{"formula": "aluminum nitride (AlN)", "case": "Sc atom occupying an Al lattice site complexed with a Zr atom occupying an Al lattice site (ScAl–ZrAl), charge -1, spin 1, about Cs symmetry, nucleus: Al with 4 N at 1.87 to 1.88 Å, 2.89 Å from the atom with the most spin, mean of 2 alike", "xc": "HSE06 hybrid DFT", "remark": "the isotropic part lacks core polarization", "isotropic ²⁷Al hyperfine coupling a [MHz]": 3.40, "axial ²⁷Al hyperfine coupling b (A∥ = a + 2b) [MHz]": 0.79}